Task: estimate the PBEsol result for Cl substituting for Se (site 1 of 3) in Pb2Sn4S3Se3 [Pm] (1 in 6).
Answer: energy of substitution -0.1 eV